DFT results

HSE06 run on TaNbNi(100) slab in #70, film thickness 5.0 Å finished: calculated bandgap = 0.00 eV
PBEsol run on Hf4NbC5 in I4/m, (100) surface, 7.2 Å film finished: work function = 3.42 eV